Compound, Space group, System, Theory, Remark, Result
TiAu5, Cmmm, at 20 GPa, EAM (force field), without LO-TO splitting, highest zone-center phonon frequency 242 cm-1
LaAg3Al2, P6/mmm, -, r2SCAN meta-GGA, -, "density of states within about 0.2 eV of the Fermi level 0.488 states/eV per atom; Drude plasma energy (mean over directions) 4.440 eV; Drude plasma energy (in the basal plane) 4.010 eV; Drude plasma energy (along c) 5.195 eV; resistivity times mean free path, ρλ (mean over directions) 14.54 10⁻¹⁶ Ω m²; resistivity times mean free path, ρλ (in the basal plane) 16.81 10⁻¹⁶ Ω m²"